Computed values

Fe0.062Pb0.938S (space group Fm-3m, No. 225), random alloy; r²SCAN+rVV10; mean nearest neighbour distances (Pb–S): 2.98 Å; mean nearest neighbour distances (Fe–S): 2.80 Å
Bi2S6O21 (space group P-1, No. 2), (10-1) face, O termination above O (out of S2O2), O, O, S2O (out of S2O2) and 2 O, from the bulk band edges; r2SCAN; electron affinity: 3.93 eV